Calculated properties

MgCu2Se2 (space group R-3m), (11-20) surface, 3.9 Å film | r²SCAN+D3(BJ)-ATM | EA 3.36 eV
potassium ditungstate (space group P21/c), (010)-oriented surface, 20.6 Å thick film | DFT-HSE06 | EA 2.68 eV
SnGe4S3Te2 (space group R3m), (11-20)-oriented surface, 8.1 Å thick film | DFT-HSE06 | EA 3.83 eV
Ga5NP4 (space group Imm2), (100)-oriented surface, 5.6 Å thick film | DFT-PBEsol | EA 4.85 eV
Al2GeSe (space group I-42d), (110)-oriented surface, 8.1 Å thick film | DFT-HSE06 | EA 3.96 eV
magnesium cadmium telluride (MgCd5Te6) (space group Cm), (010)-oriented surface, 6.9 Å thick film | r²SCAN+D3(BJ)-ATM | EA 3.53 eV
strontium calcium titanium oxide (SrCaTi2O6) (space group I-42m), (100)-oriented surface, 10.8 Å thick film | DFT-PBEsol | EA 3.69 eV
anti-PbCl2-type cesium sulfide, (001)-oriented surface, 15.4 Å thick film | DFT-r2SCAN | EA 0.64 eV
NiGeO3 (space group R-3), (0001) surface, 18.2 Å film | r²SCAN+rVV10 | EA 3.49 eV
InBi3Sb2Te9, 2D sheet | DFT-PBEsol (remark: doubtful) | EA 4.55 eV
LiCNS (space group Pnma), (010)-oriented surface, 9.1 Å thick film | r²SCAN+D3(BJ)-ATM | EA 2.12 eV
Al4CdSb4S (space group R3m), (11-20)-oriented surface, 4.3 Å thick film | DFT-HSE06 | EA 3.40 eV
Zn2SeTe (space group I-42d), (110) surface, 18.6 Å film | DFT-HSE06 | EA 3.53 eV
Al2Si2O7 (space group P21/c), (010)-oriented surface, 4.7 Å thick film | PBEsol+D3(BJ) | EA 3.47 eV
copper(I) iodide (space group P-3m1), 2D sheet, 2-layer-thick film | HSE06+D3 | EA 2.47 eV; vs measured: CuI (F-43m): electron affinity = 3 eV
beryllium copper gallium selenide (BeCuGaSe3) (space group Cm), (010)-oriented surface, 7.7 Å thick film | DFT-HSE06 | EA 3.36 eV
calcium palladium hydride (Ca2PdH4) (space group I4/mmm), (100)-oriented surface, 3.5 Å thick film | HSEsol | EA 2.95 eV
nickel oxide (Ni5O8) (space group C2/m), (100)-oriented surface, 9.0 Å thick film | r²SCAN+rVV10 (remark: not the ground state) | EA 5.02 eV
rubidium silver chloride (RbAg2Cl3), (010)-oriented film, film thickness ~8 Å, plane indexed on the ordered lattice | DFT-r2SCAN | EA 3.05 eV
Sn2Pb3STe4 (space group R3m), (11-20)-oriented surface, 4.4 Å thick film | DFT-r2SCAN | EA 3.49 eV
Ba2H3I (space group P-3m1), (11-20) surface, 8.9 Å film | HLE16 | EA 1.44 eV
CoSrGe2O6 (space group C2/c), (001)-oriented surface, 10.5 Å thick film | HSE12 | EA 2.32 eV
NbS2H, Te substitutional on S (Te(S)) in a sheet, substituted fraction x = 1/18 | DFT-r2SCAN (remark: doubtful) | EA 4.39 eV
bismuth diselenide (space group C2/m), 2D sheet, layer count 1 | HSEsol+SOC | EA 4.47 eV
RbCl2F (space group P4/mmm), (110) surface, 11.2 Å film | DFT-PBEsol | EA 3.79 eV
sodium lithium zinc selenide (NaLiZnSe2) (space group C2/m), (010)-oriented surface, 8.1 Å thick film | DFT-HSE06 | EA 2.71 eV
TiHf4SSe9 (space group Cm), 2D sheet, 2-layer-thick film | optB88-vdW | EA 5.43 eV
ordered Sn0.4Ge0.2Si0.4 (space group C2/m), (100)-oriented surface, hydrogen-terminated film, 10.4 Å thick | DFT-HSE06 | EA 3.72 eV
cesium aluminum telluride (CsAlTe2) (space group C2/c), (001)-oriented surface, 11.9 Å thick film | DFT-PBEsol | EA 2.81 eV
Pb3O4 (space group Pbam), (100) surface, 6.8 Å film | DFT-HSE06 | EA 4.01 eV
magnesium orthosilicate (space group Fddd), (010)-oriented surface, 11.6 Å thick film | DFT-PBEsol | EA 3.62 eV
TaMoReS6, sheet | r²SCAN+rVV10 | EA 4.61 eV